PdTi₅ [P4/mmm], (110)-oriented surface, slab thickness = 4.1 Å; HSE12s (remark: doubtful: it includes the strain energy of another functional's geometry); surface energy: 1.81 J m-2
AlPd₂Ti₂Sb [I4̄2d], (110)-oriented surface, slab thickness = 4.3 Å; mBEEF (remark: doubtful: it includes the strain energy of another functional's geometry); surface energy: 1.62 J m-2
MnNbAs [P6̄2m], (101̄0)-oriented surface, slab thickness = 5.6 Å; PET-OMat-S (machine-learned potential) (remark: not the ground state); surface energy: 1.74 J m-2
ZnCoY₂ [P4/mmm], (110)-oriented surface, slab thickness = 9.6 Å; r2SCAN (remark: doubtful: it includes the strain energy of another functional's geometry); surface energy: 1.30 J m-2
CrNb₂TaN₂ [P4/nmm], (100)-oriented surface, slab thickness = 9.2 Å; PBEsol; surface energy: 2.89 J m-2
CaCu2Al [P63/mmc], (10-10) surface, 3.6 Å film; PBEsol; surface energy: 1.47 J m-2
PtSe [P4₂/m], (101)-oriented surface, slab thickness = 9.6 Å; PET-OMat-S (machine-learned potential); surface energy: 0.74 J m-2
Ag₃Au₂ [Immm], (010)-oriented surface, slab thickness = 8.2 Å; r2SCAN; surface energy: 1.04 J m-2
AuYCaGe [F4̄3m], (110)-oriented surface, slab thickness = 7.5 Å; PBEsol; surface energy: 0.88 J m-2
NiV₂TiSi₂ [R3̄m], (112̄0)-oriented surface, slab thickness = 5.5 Å; r2SCAN (remark: doubtful); surface energy: 1.62 J m-2
ThNa₂K₂O₄ [C2/m], (001)-oriented surface, slab thickness = 21.3 Å; r2SCAN+D3(BJ)-ATM; surface energy: 0.44 J m-2
PtPd2Te6 [R-3], (10-10) surface, 8.1 Å film; HISS (remark: doubtful: it includes the strain energy of another functional's geometry); surface energy: 0.67 J m-2
clinopyroxene CaZnGe2O6 [C2/c], (001) surface, 7.9 Å film; PBEsol; surface energy: 0.80 J m-2
Ba2Sr2Ca3 [P-1], (100) surface, 7.7 Å film; SOGGA (remark: doubtful: it includes the strain energy of another functional's geometry); surface energy: 0.51 J m-2
Ni₂Pt₅Co₂Fe [P2/m], (110)-oriented surface, slab thickness = 9.2 Å; PET-OMat-S (machine-learned potential); surface energy: 2.14 J m-2
ordered W₀.₆₂₅Mo₀.₃₇₅ [R32], (101̄0)-oriented surface, slab thickness = 10.2 Å; r2SCAN+SOC (remark: doubtful: it includes the strain energy of another functional's geometry); surface energy: 3.62 J m-2
Co₂Mo₂W [I4mm], (110)-oriented surface, slab thickness = 10.9 Å; PET-OMat-S (machine-learned potential); surface energy: 2.52 J m-2
TaBa₂S₂Se₂ [I4/mmm], (100)-oriented surface, slab thickness = 4.8 Å; r2SCAN; surface energy: 0.52 J m-2
AuAsTe [Cm], (010)-oriented surface, slab thickness = 10.0 Å; PET-OMAD-S (machine-learned potential); surface energy: 0.82 J m-2
Ni₂SrGe [R3̄m], (112̄0)-oriented surface, slab thickness = 4.1 Å; PET-OMat-S (machine-learned potential); surface energy: 1.04 J m-2
Ag₂CaS₂ [P3̄m1], (112̄0)-oriented surface, slab thickness = 4.1 Å; PET-OMat-S (machine-learned potential); surface energy: 0.46 J m-2
In₂GeTe₆ [C2/c], (100)-oriented surface, slab thickness = 12.4 Å; HSE06 (remark: doubtful: it includes the strain energy of another functional's geometry); surface energy: 0.40 J m-2
HgCu₂GeSSe₃ [Cm], (010)-oriented surface, slab thickness = 16.1 Å; r2SCAN; surface energy: 0.47 J m-2
Rh₂NbCa [P4/mmm], (110)-oriented surface, slab thickness = 6.7 Å; rev-vdW-DF2 (remark: doubtful: it includes the strain energy of another functional's geometry); surface energy: 1.52 J m-2